| Compound | Case | Theory | Remark | Theoretical band gap (counting any defect levels) [eV] |
|---|---|---|---|---|
| P42/nmc Hf0.5Zr0.5O2 containing 6.25 cation% Y, 6.25 cation% Sc and compensating vacancies on 3.12% of O sites | stress-free, one quasi-random Hf14Zr14Y2Sc2O62 cell | LDA | not checked against measurements | 3.99 |